First-principles data

HfP$_2$S$_6$ (space group No. 43), Si incorporated on the P sublattice, 1 out of 8 by r2SCAN → lattice parameter along the a axis 7.962 Å, unit-cell edge length b 11.51 Å, c-axis length 21.74 Å, average bond length at the dopant site (4 nearest neighbors) 2.155 Å, change in cell volume per atom -0.172 %
Ti2ZnAl3 (space group Cmmm) by r2SCAN → lattice parameter along the a axis 3.861 Å, unit-cell edge length b 12.04 Å, c-axis length 3.993 Å, density 4.330 g/cm^3, average distance from each atom to its closest neighbor 2.733 Å, shortest interatomic distance d$_{min}$ 2.720 Å
SiO$_2$ (space group No. 1), vanadium incorporated on the Si sublattice (site 2 of 4), 1 out of 16 by PBEsol → lattice parameter along the a axis 4.944 Å, unit-cell edge length b 7.119 Å, c-axis length 7.157 Å, average bond length at the dopant site (4 nearest neighbors) 1.774 Å, change in cell volume per atom 1.702 %
kyanite (Al$_2$SiO$_5$) (space group No. 2), Fe incorporated on the Si sublattice (site 2 of 2), 1 out of 4 by HSE06 → lattice parameter along the a axis 5.580 Å, unit-cell edge length b 7.148 Å, c-axis length 7.948 Å, average bond length at the dopant site (4 nearest neighbors) 1.774 Å, change in cell volume per atom 2.009 %